Simulation summary

- monoclinic hafnia, Mg_Hf–C_O center, charge 0, spin 1, on the O site with 3 Hf at a mean 2.08 Å, about C1 symmetry, nucleus: Hf with 6 O at 2.03 to 2.28 Å and 1 C at 2.47 Å, 2.47 Å from the atom with the most spin: r2SCAN on HSE06 geometries (remark: the ground state is unsure) site spin magnetisation (Voronoi-cell integration) 0.084 electrons
- α-cristobalite SiO₂(101) surface with 4.9 single silanol groups per nm², band of the Si-O stretch of OH bonded to Si (mixed with the motion of the slab's own bonds; the higher in wavenumber of 2 such; one mode per cell) at the reacting site before the step O-HfCl3* + H2O → O-HfCl2(OH)* + HCl (earlier: HfCl4 binds at O-H and loses Cl as HCl), computational cell 1.6 nm² in area: DFT (PBEsol) bond length averaged over the stretching bonds 1.619 angstrom